crystal  space group  system  theory  result  measured
SrAl₂TiO₆  I4̄2m  -  HSE03  calculated E_g (direct) 2.734 eV  -
ordered Ta₀.₅Nb₀.₅C  P6̄m2  +1.5% equibiaxial strain in (0001)  WC  N(E) within ~0.2 eV of E_F 0.854 states/eV per atom; strain energy 9.135 meV atom⁻¹; direction-averaged in-plane stress σ_ip (positive for tension) 8.946 GPa  -
gamma-Sn₃N₄  -  -  PBE  V/N 13.6 A^3/atom  -
BaPb₂As₂O₈  P1  -1% equibiaxial strain in (010)  PBEsol  longest Pb bond length in the first coordination shell 2.958 Å; strain perpendicular to the (010) plane 1.241 %  -
cubic ZnS  -  under +3% shear between [110] and [001]  PBEsol  calculated E_g (direct) 1.994 eV  unstrained ZnS (β, F-43m): band gap 3.66 eV
NbWS₂Se₂  -  two-dimensional crystal  PBE  N(E) within ~0.2 eV of E_F 0.524 states/eV per atom  -
In₂Ga₄ScAlSe₁₂  P1  -0.75% equibiaxial strain in (010)  PBEsol  electron effective mass 0.18 m₀  -
PtPdNi2Ge4  Pm  -1% uniaxial strain along [001]  PBE  lattice parameter a 5.624 Å; lattice parameter b 3.622 Å; c 6.005 Å; mass per unit volume 9.630 g/cm^3; ⟨d_NN⟩ 2.443 Å; shortest bond length from Ni to its first coordination sphere 2.448 Å  -
HfO₂  Pca2₁  -  MACE-MPA-0+D3(BJ) (machine-learned potential)  formation energy -3.79 eV atom⁻¹  HfO2 (monoclinic, P21/c): formation enthalpy -3.9547 eV/atom (298 K)
ScTaO₄  P4̄m2  -  PBE  V/N 10.7 A^3/atom  -
GeSe₂  I4̄2d  uniaxial strain ∥ [001]: +3%  PBE  lowest optical phonon frequency at Γ (imaginary shown as negative) 46.10 cm⁻¹  -
CsGaO2  Fd-3m  at 5 GPa  PET-OMAD-S (machine-learned potential)  V/N 17.6 A^3/atom  -